Relaxed structures from a DFT study of interstitial Li at the perfect screw dislocation in GaP (F-43m)

They can include metastable forms and reference structures, such as a clean host or a free molecule. Learned potentials proposed many of the starting structures, and made any amorphous part.

The defect in the dipole's cell (Ga288LiP288, charge -1), relaxed in r2SCAN:
577
Lattice="20.4179 -18.8984 1.9269 19.8643 18.8984 -1.9277 0 0 15.4207" pbc="T T T"
Ga 28.945 9.834 -0.937
Ga 13.306 6.63 -0.651
P 13.309 8.988 -0.724
P 26.705 9.093 -0.73
Ga 15.534 9.79 -0.574
Ga 24.449 13.039 -0.576
P 17.796 5.887 -0.485
P 24.484 5.939 -0.543
Ga 20.017 6.696 -0.469
P 20.008 9.057 -0.51
Ga 22.233 9.866 -0.548
P 15.534 12.148 -0.542
P 22.225 12.228 -0.489
Ga 17.752 12.959 -0.454
Ga 17.824 3.53 -0.344
P 17.732 15.318 -0.314
Ga 19.941 16.139 -0.284
Ga 32.505 0.311 0.032
Ga 39.144 0.385 0.021
P 19.869 18.494 -0.029
Ga 5.563 0.463 0.098
P 24.702 -3.517 0.373
Ga 13.574 -2.843 0.367
P 5.473 2.809 0.37
Ga 34.587 3.48 0.43
Ga 26.928 -2.701 0.451
Ga 28.883 0.41 0.631
P 32.377 2.659 0.616
Ga 7.698 3.559 0.607
Ga 11.348 -6.054 0.743
P 11.392 -3.735 0.662
P 7.7 5.929 0.709
P 29.232 -6.664 0.805
Ga 30.079 6.674 0.865
P 9.941 9.038 0.944
P 30.08 9.043 0.943
Ga 9.932 6.674 1.025
P 9.088 -6.702 1.073
Ga 31.463 -5.913 1.163
P 31.444 -3.546 1.239
Ga 27.832 3.643 1.239
P 27.826 5.986 1.162
Ga 12.186 9.773 1.168
Ga 25.587 9.89 1.232
P 12.237 2.679 1.292
P 14.44 5.852 1.319
P 25.589 12.256 1.305
Ga 16.665 6.655 1.421
Ga 23.363 6.727 1.39
P 16.66 9.015 1.369
P 23.359 9.09 1.363
Ga 18.882 9.824 1.419
Ga 14.414 12.924 1.38
P 4.555 -3.495 1.518
Ga 33.672 -2.816 1.539
Ga 6.767 -2.66 1.451
P 10.302 -0.552 1.502
P 25.623 2.789 1.525
Ga 14.454 3.492 1.466
P 21.139 5.919 1.466
P 18.874 12.183 1.466
Ga 21.093 12.995 1.462
P 18.944 2.741 1.619
Ga 21.159 3.558 1.602
P 21.063 15.354 1.614
Ga 12.44 0.354 1.844
Ga 25.58 0.416 1.834
P 33.622 -0.466 1.929
P 16.814 -0.436 1.945
P 23.395 -0.383 1.916
Ga 2.194 0.423 1.926
Ga 19.017 0.387 1.891
P 6.687 -0.322 2.004
Ga 35.824 0.356 1.967
P 19.222 -16.156 2.204
Ga 21.434 -15.337 2.218
P 21.332 -3.548 2.2
Ga 16.883 -2.793 2.186
Ga 23.548 -2.729 2.236
P 19.146 -6.716 2.348
P 14.67 -3.606 2.313
P 35.743 2.709 2.304
Ga 4.359 3.588 2.31
P 21.414 -12.976 2.351
Ga 16.937 -12.247 2.398
Ga 23.637 -12.17 2.422
P 16.932 -9.883 2.447
Ga 19.156 -9.077 2.397
Ga 14.68 -5.966 2.443
Ga 21.368 -5.906 2.351
P 14.714 -13.049 2.498
P 23.637 -9.806 2.45
P 25.868 -6.634 2.506
P 28.126 -3.467 2.516
Ga 10.196 -2.8 2.499
Ga 25.864 -8.995 2.578
P 8.824 2.886 2.621
Ga 31.228 3.516 2.647
Ga 12.455 -9.113 2.654
P 12.458 -6.755 2.668
Ga 28.111 -5.845 2.674
P 31.219 5.884 2.737
Ga 8.744 0.566 2.896
Ga 28.949 9.855 2.918
P 11.08 5.868 3.019
P 32.614 -6.777 3.081
Ga 7.963 -5.86 3.059
Ga 28.79 0.641 3.077
Ga 11.077 3.498 3.118
Ga 26.701 6.754 3.126
P 13.31 8.996 3.137
P 26.707 9.113 3.131
P 7.987 -3.483 3.22
Ga 30.353 -2.79 3.206
P 28.958 2.96 3.173
Ga 13.313 6.637 3.21
P 24.48 5.952 3.312
P 20.006 9.05 3.346
Ga 15.536 9.79 3.283
Ga 22.231 9.859 3.307
P 15.535 12.149 3.317
Ga 24.448 13.03 3.274
P 34.828 -3.619 3.438
Ga 24.494 3.589 3.435
P 17.789 5.876 3.372
Ga 20.013 6.689 3.387
P 22.224 12.221 3.365
Ga 17.754 12.959 3.403
Ga 3.409 -2.721 3.503
P 15.588 2.702 3.455
P 22.277 2.779 3.548
Ga 17.811 3.515 3.515
P 17.732 15.318 3.547
Ga 37.035 -2.797 3.561
Ga 19.94 16.141 3.577
P 3.268 -0.375 3.833
P 20.125 -0.409 3.84
P 36.999 -0.44 3.827
P 26.753 -0.322 3.801
Ga 15.628 0.356 3.817
Ga 22.308 0.424 3.81
P 19.87 18.496 3.847
P 13.381 -0.458 3.918
Ga 5.447 0.43 3.917
Ga 32.594 0.357 3.932
Ga 39.19 0.386 3.863
P 22.563 -16.121 4.123
P 18.002 -3.583 4.127
Ga 20.213 -2.763 4.098
Ga 18.093 -15.378 4.167
P 24.691 -3.498 4.225
Ga 13.524 -2.809 4.222
P 5.486 2.8 4.227
P 18.069 -13.015 4.305
Ga 20.29 -12.205 4.288
P 20.282 -9.843 4.327
P 22.499 -6.673 4.303
Ga 18.028 -5.941 4.27
Ga 26.91 -2.665 4.3
P 30.443 -0.545 4.253
Ga 34.603 3.494 4.29
P 24.759 -12.952 4.356
Ga 15.813 -9.108 4.391
Ga 22.508 -9.035 4.362
P 15.809 -6.748 4.356
Ga 24.726 -5.861 4.389
Ga 13.591 -12.263 4.467
Ga 26.983 -12.164 4.525
P 13.591 -9.905 4.535
P 26.986 -9.807 4.528
P 11.278 -3.508 4.498
P 32.386 2.685 4.467
Ga 7.688 3.674 4.503
Ga 11.299 -5.903 4.591
P 7.683 6.003 4.578
Ga 29.224 -9.058 4.746
P 29.233 -6.698 4.66
Ga 30.07 6.686 4.723
P 9.944 9.043 4.801
P 30.078 9.051 4.796
P 9.08 -6.673 4.933
Ga 9.937 6.684 4.878
Ga 31.496 -6.049 4.989
P 27.817 5.998 5.035
Ga 12.187 9.772 5.039
P 31.538 -3.727 5.05
Ga 27.805 3.65 5.128
Ga 25.577 9.895 5.09
P 12.224 2.631 5.179
P 14.434 5.836 5.18
Ga 23.359 6.726 5.248
P 16.658 9.01 5.226
P 23.354 9.088 5.221
P 25.574 12.253 5.166
Ga 14.413 12.922 5.24
Ga 6.786 -2.696 5.28
Ga 14.447 3.469 5.335
P 21.137 5.92 5.324
Ga 16.661 6.648 5.279
Ga 18.883 9.822 5.275
P 18.878 12.183 5.322
Ga 21.099 12.998 5.318
P 4.562 -3.51 5.367
Ga 33.723 -2.847 5.377
P 25.599 2.819 5.376
Ga 8.715 0.525 5.514
P 18.945 2.741 5.474
Ga 21.16 3.56 5.459
P 21.073 15.359 5.468
P 33.775 -0.493 5.733
P 16.814 -0.441 5.746
Ga 19.01 0.386 5.725
Ga 25.606 0.461 5.659
P 6.577 -0.37 5.793
P 23.414 -0.367 5.762
Ga 2.204 0.423 5.816
Ga 35.929 0.356 5.8
Ga 12.351 0.32 5.915
Ga 16.877 -2.795 6.03
P 19.231 -16.157 6.059
Ga 21.441 -15.341 6.072
P 14.665 -3.611 6.139
P 21.334 -3.542 6.06
Ga 23.547 -2.716 6.095
P 21.418 -12.981 6.206
P 19.147 -6.712 6.208
Ga 21.369 -5.902 6.209
P 35.756 2.7 6.153
Ga 4.358 3.587 6.151
Ga 16.941 -12.241 6.257
Ga 23.639 -12.174 6.279
P 16.934 -9.878 6.308
P 23.631 -9.814 6.304
Ga 19.158 -9.073 6.256
Ga 14.68 -5.97 6.285
P 28.085 -3.523 6.336
P 14.717 -13.04 6.361
Ga 25.861 -9.023 6.428
P 25.853 -6.662 6.353
P 8.819 2.764 6.412
Ga 12.453 -9.109 6.478
P 12.452 -6.749 6.465
Ga 28.088 -5.885 6.52
P 30.423 -0.572 6.537
Ga 31.183 3.501 6.503
Ga 10.196 -2.892 6.568
P 31.203 5.874 6.588
Ga 28.944 9.846 6.777
Ga 7.944 -5.872 6.928
Ga 30.339 -2.908 6.857
P 10.289 -0.568 6.909
Ga 11.038 3.502 6.949
P 11.065 5.868 6.871
P 32.612 -6.78 6.962
P 28.934 2.831 6.985
Ga 26.689 6.777 6.981
P 13.309 8.986 6.997
P 26.699 9.124 6.989
P 7.948 -3.509 7.107
Ga 13.306 6.629 7.066
Ga 15.534 9.788 7.139
Ga 24.451 13.037 7.139
P 17.797 5.887 7.231
P 24.477 5.955 7.172
Ga 20.019 6.696 7.246
P 20.01 9.057 7.204
Ga 22.234 9.866 7.166
P 15.533 12.147 7.175
P 22.226 12.228 7.225
P 34.825 -3.621 7.309
P 15.615 2.708 7.318
Ga 24.494 3.593 7.308
Ga 17.752 12.957 7.258
Ga 37.031 -2.8 7.422
Ga 3.422 -2.714 7.356
P 22.277 2.78 7.409
Ga 17.826 3.53 7.372
P 17.732 15.315 7.403
Ga 19.94 16.137 7.43
P 26.647 -0.393 7.617
Ga 32.488 0.3 7.581
P 3.352 -0.365 7.701
P 20.11 -0.402 7.699
P 36.983 -0.447 7.709
Ga 15.79 0.366 7.671
Ga 22.314 0.423 7.664
Ga 39.168 0.384 7.733
Ga 28.754 0.584 7.718
P 19.868 18.492 7.691
P 13.639 -0.484 7.757
Ga 5.566 0.462 7.811
P 22.561 -16.119 7.984
Ga 18.1 -15.375 8.022
P 17.991 -3.575 7.983
Ga 20.207 -2.757 7.955
Ga 20.292 -12.207 8.142
Ga 18.02 -5.936 8.127
P 24.685 -3.52 8.073
Ga 13.576 -2.84 8.079
P 5.475 2.809 8.083
Ga 34.574 3.459 8.131
P 18.072 -13.016 8.159
P 24.76 -12.951 8.215
P 20.283 -9.847 8.181
Ga 15.803 -9.104 8.248
Ga 22.506 -9.04 8.218
P 15.797 -6.74 8.214
P 22.495 -6.681 8.158
Ga 24.721 -5.877 8.243
Ga 26.911 -2.716 8.156
Ga 13.575 -12.254 8.324
P 32.349 2.626 8.286
Ga 7.699 3.56 8.319
Ga 26.98 -12.147 8.41
P 13.571 -9.883 8.389
P 26.984 -9.794 8.397
P 11.394 -3.731 8.374
P 7.701 5.93 8.421
P 29.225 -6.69 8.511
Ga 11.35 -6.049 8.455
Ga 29.227 -9.051 8.604
Ga 30.081 6.687 8.581
Ga 9.933 6.678 8.737
P 9.939 9.042 8.658
P 30.083 9.052 8.655
P 9.089 -6.692 8.785
Ga 31.462 -5.952 8.827
P 31.462 -3.597 8.857
Ga 27.84 3.686 8.947
P 27.823 6.017 8.872
Ga 12.178 9.796 8.879
P 12.237 2.681 9.005
P 14.439 5.857 9.036
Ga 25.587 9.895 8.958
P 25.589 12.26 9.024
Ga 16.664 6.658 9.134
Ga 23.363 6.732 9.108
P 16.658 9.019 9.084
P 23.359 9.094 9.08
Ga 18.881 9.826 9.132
Ga 14.4 12.941 9.085
P 4.556 -3.497 9.232
Ga 33.677 -2.811 9.219
Ga 6.767 -2.66 9.164
P 10.302 -0.55 9.214
P 25.635 2.807 9.225
Ga 14.453 3.496 9.181
P 21.141 5.921 9.183
P 18.871 12.185 9.181
Ga 21.091 12.996 9.176
P 18.949 2.741 9.336
Ga 21.164 3.559 9.321
P 21.059 15.354 9.329
P 33.567 -0.468 9.546
Ga 25.615 0.438 9.541
P 23.425 -0.374 9.627
Ga 35.786 0.343 9.63
Ga 2.193 0.422 9.642
Ga 12.439 0.357 9.556
Ga 19.023 0.388 9.618
P 16.819 -0.435 9.664
P 6.688 -0.322 9.718
P 19.225 -16.158 9.919
Ga 21.437 -15.338 9.931
P 21.34 -3.544 9.912
Ga 16.886 -2.792 9.901
P 14.672 -3.604 10.026
Ga 23.559 -2.724 9.953
P 35.72 2.694 10.009
Ga 4.359 3.589 10.022
P 21.413 -12.978 10.063
Ga 16.931 -12.255 10.108
Ga 23.635 -12.173 10.134
Ga 19.154 -9.079 10.108
P 19.147 -6.716 10.059
Ga 21.37 -5.904 10.063
P 14.704 -13.064 10.204
P 16.929 -9.889 10.158
P 23.632 -9.812 10.161
P 25.857 -6.648 10.211
Ga 14.683 -5.964 10.155
P 28.108 -3.505 10.186
Ga 10.197 -2.798 10.211
Ga 28.999 0.579 10.165
Ga 25.857 -9.004 10.287
P 8.824 2.888 10.333
Ga 12.458 -9.109 10.367
P 12.461 -6.752 10.38
Ga 28.095 -5.864 10.375
Ga 31.218 3.492 10.353
P 31.222 5.866 10.437
Ga 8.744 0.568 10.608
Ga 28.952 9.852 10.634
P 11.079 5.875 10.731
P 32.594 -6.747 10.792
Ga 7.964 -5.858 10.774
Ga 30.351 -2.807 10.753
P 28.974 2.857 10.807
Ga 11.076 3.503 10.83
P 7.988 -3.481 10.933
Ga 13.308 6.654 10.921
Ga 26.713 6.738 10.853
P 13.3 9.018 10.851
P 26.712 9.102 10.853
P 24.486 5.949 11.026
Ga 15.529 9.804 10.993
Ga 22.23 9.861 11.022
P 15.52 12.164 11.027
Ga 24.447 13.031 10.99
P 34.802 -3.601 11.147
Ga 24.511 3.587 11.146
P 17.789 5.878 11.084
Ga 20.012 6.691 11.1
P 20.006 9.052 11.058
P 22.223 12.222 11.078
Ga 17.742 12.968 11.114
Ga 3.406 -2.722 11.217
P 15.588 2.702 11.166
Ga 17.811 3.517 11.227
Ga 37.013 -2.791 11.268
P 22.294 2.777 11.263
P 17.714 15.327 11.258
Ga 19.925 16.144 11.287
P 26.901 -0.295 11.443
P 30.394 -0.641 11.465
P 3.266 -0.376 11.548
P 36.948 -0.436 11.523
Ga 15.627 0.356 11.53
Ga 22.353 0.42 11.533
P 13.38 -0.458 11.63
P 20.156 -0.406 11.56
Ga 32.49 0.285 11.598
Ga 5.445 0.431 11.63
Ga 39.152 0.383 11.569
P 19.846 18.499 11.553
P 22.563 -16.121 11.836
P 18.011 -3.582 11.84
Ga 20.224 -2.762 11.812
Ga 18.075 -15.386 11.875
P 24.723 -3.489 11.93
Ga 13.524 -2.809 11.933
P 5.486 2.801 11.938
P 18.061 -13.022 12.015
Ga 20.284 -12.208 11.999
P 20.282 -9.844 12.038
P 22.506 -6.669 12.014
Ga 18.031 -5.941 11.982
Ga 26.953 -2.64 11.986
Ga 34.565 3.465 12.004
P 24.76 -12.95 12.067
Ga 15.813 -9.111 12.102
Ga 22.508 -9.033 12.073
P 15.811 -6.75 12.067
Ga 24.736 -5.853 12.099
Ga 13.589 -12.273 12.177
Ga 26.984 -12.159 12.237
P 13.591 -9.912 12.244
P 26.987 -9.801 12.239
P 11.278 -3.509 12.209
P 32.354 2.637 12.173
Ga 7.689 3.678 12.214
Ga 11.3 -5.905 12.304
P 7.684 6.008 12.289
P 29.233 -6.681 12.367
Ga 30.085 6.661 12.433
Ga 29.224 -9.04 12.457
P 30.08 9.032 12.505
P 9.941 9.058 12.512
P 9.081 -6.675 12.647
Ga 9.937 6.695 12.59
Ga 31.484 -5.974 12.705
P 31.487 -3.651 12.74
P 27.849 5.92 12.737
Ga 12.178 9.809 12.753
Ga 25.58 9.888 12.804
P 12.223 2.632 12.888
Ga 27.855 3.548 12.857
P 14.432 5.84 12.885
P 16.655 9.015 12.932
P 23.355 9.084 12.933
P 25.575 12.248 12.879
Ga 6.785 -2.696 12.992
Ga 14.444 3.471 13.042
P 21.138 5.918 13.034
Ga 16.658 6.652 12.986
Ga 23.362 6.721 12.961
Ga 18.88 9.826 12.983
P 18.874 12.188 13.028
Ga 14.4 12.942 12.954
Ga 21.095 13.001 13.026
P 4.561 -3.509 13.08
Ga 33.678 -2.817 13.088
Li 28.974 0.45 13.111
P 25.621 2.804 13.086
Ga 8.715 0.526 13.225
P 18.949 2.74 13.183
Ga 21.165 3.558 13.167
P 21.069 15.361 13.174
Ga 25.72 0.449 13.349
Ga 19.016 0.384 13.432
P 33.687 -0.473 13.464
P 6.578 -0.37 13.504
P 16.819 -0.443 13.453
P 23.499 -0.369 13.48
Ga 35.856 0.342 13.505
Ga 2.187 0.424 13.524
Ga 12.348 0.319 13.624
Ga 16.878 -2.797 13.739
P 19.217 -16.159 13.768
Ga 21.431 -15.343 13.78
P 14.666 -3.614 13.848
P 21.353 -3.539 13.771
Ga 23.576 -2.722 13.804
P 21.415 -12.981 13.915
P 19.151 -6.712 13.919
Ga 21.376 -5.9 13.92
P 35.74 2.696 13.865
Ga 4.355 3.589 13.86
Ga 16.93 -12.251 13.968
Ga 23.638 -12.17 13.988
P 16.931 -9.885 14.018
P 23.636 -9.809 14.014
Ga 19.156 -9.076 13.966
Ga 14.679 -5.974 13.995
P 14.706 -13.06 14.071
Ga 25.866 -9.009 14.137
P 25.867 -6.646 14.064
P 28.118 -3.477 14.051
P 8.819 2.765 14.122
Ga 12.453 -9.118 14.188
P 12.452 -6.756 14.175
Ga 28.103 -5.843 14.225
Ga 31.173 3.452 14.234
Ga 10.194 -2.894 14.278
P 31.204 5.841 14.303
Ga 7.944 -5.875 14.639
Ga 30.369 -2.785 14.614
P 10.287 -0.569 14.619
P 11.065 5.869 14.579
P 32.592 -6.734 14.686
P 30.497 -0.495 14.748
Ga 11.038 3.503 14.657
Ga 26.708 6.735 14.679
P 7.947 -3.511 14.817
P 28.959 2.683 14.764
P 34.8 -3.602 15.022
P 15.613 2.706 15.023
Ga 24.502 3.576 15.019
Ga 37.009 -2.791 15.137
Ga 3.418 -2.712 15.064
P 22.281 2.774 15.114
P 3.347 -0.363 15.405
P 20.121 -0.403 15.398
P 26.749 -0.374 15.402
P 36.949 -0.437 15.42
Ga 15.787 0.364 15.374
Ga 22.333 0.417 15.357
P 13.636 -0.487 15.463
P 22.556 -16.118 15.692
Ga 18.084 -15.38 15.731
P 17.993 -3.576 15.69
Ga 20.21 -2.759 15.659
Ga 18.02 -5.938 15.835
P 18.068 -13.018 15.869
P 24.761 -12.948 15.924
Ga 20.289 -12.208 15.851
P 20.284 -9.847 15.891
Ga 22.509 -9.038 15.928
P 15.796 -6.743 15.923
P 22.502 -6.679 15.87
Ga 13.57 -12.267 16.036
Ga 15.8 -9.108 15.958
Ga 24.729 -5.873 15.953
Ga 26.981 -12.14 16.12
P 13.569 -9.893 16.1
P 26.987 -9.785 16.107
Ga 29.229 -9.032 16.316
